DFT results

S solute at the Σ11 (113)/[1-10] symmetrical tilt grain boundary of bcc Mo, segregation site: most open Mo, boundary area per solute atom = 0.99 nm²
functional: DFT (r2SCAN)
remark: this method missed its lab check; the solute relaxes over 1 Å off that site
segregation energy ΔE_seg from a bulk Mo substitutional site (negative if bound): -1.30 eV